{"formula": "Ra2CaPtO6", "sg": "No. 225", "case": "neutral Ra on the Ca site, 40 atoms per supercell, pure elements as reference", "xc": "DFT-LDA", "remark": "doubtful: it includes the strain energy of another functional's geometry", "defect formation energy [eV]": 3.42}
{"formula": "Sc5GeTe5", "sg": "C2/m", "case": "(100) surface, 6.0 Å film", "xc": "HISS", "work function [eV]": 4.11}
{"formula": "Sc4InSnC2", "sg": "No. 187", "case": "(11-20) surface plane, slab thickness = 5.0 Å", "xc": "hybrid DFT (HSE06)", "work function [eV]": 3.33}
{"formula": "Hf2TaNbO8", "sg": "No. 35", "xc": "DFT (r2SCAN)", "lattice constant a [Å]": 6.832, "lattice constant b [Å]": 6.835, "lattice constant c [Å]": 6.286}